Computed values

Formula, Symmetry, Case, Method, Remark, Substitutional energy [eV]
ScCu4Sn, F-43m, "Zn substituting for Cu, 1 in 16", GAM, doubtful: it includes the strain energy of another functional's geometry, 0.25
Rh2RuZr3, P-3m1, "Sc incorporated on the Zr sublattice (ScZr) (next to 5 Rh and 3 Ru), on 1 of 18 sublattice sites", SevenNet-0 (machine-learned potential), -, -0.59